First-principles data

## Mn2Pd5Sb [Pbam], neutral Sb vacancy, 32-atom cell
DFT (PBEsol) results
electronic DOS in a window of about ±0.4 eV centered on the Fermi energy: 0.357 states/eV per atom
net spin magnetisation per cell: 0.000 Bohr magnetons
maximum local spin moment: 4.087 Bohr magnetons